Simulation summary

CoNiCu₄ (R-3m) | PBEsol | calculated electronic band gap 0.00 eV